HgAlSbTe in R3m | r2SCAN+rVV10 | bulk modulus: 50 GPa
As2Te2S in R-3m | LDA | bulk modulus: 44 GPa